Within DFT-PBEsol, Fr₄CaP₂ (#166) is found to have a stiffness matrix element C33 of 27.37 GPa, a stiffness matrix element C44 of 3.27 GPa, a Poisson's ratio ν_H in the Hill approximation of 0.348, a v_L (polycrystal) of 1.881 km s⁻¹, a transverse wave speed c_T in a polycrystalline solid of 0.908 km s⁻¹ and a Debye temperature (elastic) of 82.53 K.